| crystal | space group | case | method | remark | result |
|---|---|---|---|---|---|
| gaseous BMeCl2 | - | name: dichloro(methyl)borane | G0W0@ωB97X-D3(BJ)//ωB97X-D3(BJ) | - | binding energy of occupied level 1 (counted from the highest, with levels of like energy grouped) 11.7 eV; binding energy of occupied level 2 (counted from the highest, with levels of like energy grouped) 11.8 eV; binding energy of occupied level 3 (counted from the highest, with levels of like energy grouped) 12.1 eV; binding energy of occupied level 4 (counted from the highest, with levels of like energy grouped) 13.1 eV; binding energy of occupied level 5 (counted from the highest, with levels of like energy grouped) 13.9 eV; binding energy of occupied level 6 (counted from the highest, with levels of like energy grouped) 14.4 eV |
| SiO₂/Si(001) (model 3) | - | Si dangling bond (backed by three Si, a centre of the Pb family) near the interface, 0.9 Å into the Si from interface 1, total charge 0, reaction: Si-F → bare Si + F in a nearby bond | RPBE | one path at one site in one model; not checked against measurements | reaction energy (final less initial state) 1.85 eV |
| luzonite Ga₀.₇₅Al₀.₂₅As | P-43m | substitutional magnesium on the aluminum site, chemically ordered alloy | DD-RSH-CAM | this method missed its lab check | highest stable charge 0.00 e; lowest stable charge -1 e |
| a-InGaO (In:Ga = 3:1) | - | In atom (bonded to 5 O; to 6 O without the defect; 2.77 Å from the defect) at an O vacancy holding one H (charge +1; as H on metal; the missing O was bonded to 4 In; nearest metals In at 1.9 Å, In at 2.3 Å, In at 2.6 Å, In at 2.8 Å and In at 3.3 Å) | HSE06 on r2SCAN geometries | such values missed their lab check, which had only other elements; a learned potential made the glass | quadrupole coupling C_Q of ¹¹⁵In -402 MHz |
| Si–Br bond scission by OH⁻(aq) in the Si(SiH₃)₃–Br cluster representing a halogen-etched Si surface | - | with 6 extra water molecules treated explicitly, 1 mol L⁻¹ etchant, direct pathway involving no adduct | LC-ωPBE-D3(BJ)/SMD//B3LYP-D4 | this method missed its lab check; the change with temperature is unreliable; rough, as its top isn't a saddle | log10 of the Eyring rate per bond in s⁻¹ (80 °C, 1 mol/L of etchant) 6.7 |
| Si(111), with one OH on each top Si atom | - | ordered monolayer of the silanetriol C12H28O3Si (O-H* + R-Si(OH)3 → O-Si(OH)2R* + H2O, R = dodecyl), areal density 3.13 nm⁻², 2-molecule supercell | rev-vdW-DF2 | not checked against measurements; the silanes aren't cross-linked | reaction energy per molecule (from the uncoated surface and the gas, negative if favourable) -1.88 eV; reaction energy per area (from the uncoated surface and the gas, negative if favourable) -5.9 eV/nm² |
| hydrogen-terminated germanium (111) with one Ge-H bond per top-layer atom | - | etch step (*Ge)GeH3 + HF(g) → *GeH + GeH3F(g) (HF breaking the last Ge-Ge back bond), A_cell = 1.25 nm² | rev-vdW-DF2//r2SCAN+rVV10 | r2SCAN+rVV10 missed its lab check on barriers | activation barrier (from the adsorbed state) 1.64 eV; transition-state energy (relative to the separated reactants) 1.47 eV; reverse barrier (from the adsorbed products) 1.49 eV |
| the aqueous cleavage of the Ge-Se bond of GeH2(OH)-SeGeH3 (a cluster model of GeSe) by H3PO4 | - | 3 further explicit waters, etchant at 1 mol/L, direct path with no adduct | ωB97M-V/SMD//B3LYP-D4 | this method missed its lab check | Gibbs energy of the reactant complex relative to the separated reactants (25 °C) 18.5 kJ/mol; Gibbs energy of the product complex relative to the separated reactants (25 °C) 39.8 kJ/mol |
| a-In–Ga–Zn–O with cation ratio In:Ga:Zn = 1:2:1 | - | O atom (bonded to 2 In and 2 Ga; to 2 In and 1 Ga without the defect; 3.05 Å from the defect) at an O vacancy with two H 2.2 and 4.7 Å away (charge +2; as one H on metal and a hydroxyl; the missing O was bonded to 2 In, 1 Ga and 1 Zn; the metals nearest to the vacant site are Zn at 2.0 Å, Ga at 2.1 Å, In at 2.5 Å, In at 2.9 Å and Ga at 3.2 Å) | HSE06 on r2SCAN geometries | such values missed their lab check; a learned potential made the glass | quadrupole coupling C_Q of ¹⁷O -3.58 MHz |
| Ni | Fm-3m | [011] step on the (100) surface, mean for Ni atoms coordinated by 8 atoms within 2.94 Å, non-reconstructed (11 -1 1) vicinal with single-height steps separating terraces of width 13.5 Å | PBEsol | - | outward displacement from the bulk site (normal to the vicinal surface) -0.04 Å; mean change in its bond lengths from the bulk -1.0 %; centre of its occupied d states (relative to the Fermi level) -1.71 eV; atomic magnetic moment 0.73 μB |
| adsorbate-free Cu(111) | - | surface Cu atom (bonded to 9 Cu, and to N of the adsorbate; 0.2 Å above the adsorbate-free surface's top heavy atom; one of 3 alike) beside reacted Sn(NMe2)4 (split into C6H18N3Sn (on Cu) and C2H6N (on Cu)), θ = 0.67 nm⁻² | r2SCAN ΔSCF on r2SCAN+rVV10 geometries | its lab check passed, but had no case like this; other products may be lower | core-level Cu 2p3/2 binding energy (from the Fermi level, calibrated to one measured line) 932.46 eV; core-level Cu 2p3/2 binding-energy shift (relative to the substrate's own line) -0.34 eV; initial-state part of the Cu 2p3/2 shift (relative to the substrate's own line) -0.22 eV; final-state (screening) part of the Cu 2p3/2 shift (relative to the substrate's own line) -0.12 eV |
| amorphous In-Ga oxide (In:Ga = 1:1) | - | O atom (bonded to 1 In and 2 Ga; 3.71 Å from the defect) at interstitial H (charge +1; as a hydroxyl; nearest metals Ga at 2.5 Å, In at 2.6 Å, In at 2.9 Å, Ga at 3.1 Å and Ga at 3.2 Å) | r²SCAN | not checked against measurements; a learned potential made the glass; without the cell's charged background, about 0.2 eV higher per unit of positive charge; with the core hole its sign may differ | initial-state O 1s binding-energy shift (relative to its element's mean in the defect-free film) -0.03 eV; initial-state O 1s binding-energy shift (relative to the same atom without the defect) 0.14 eV |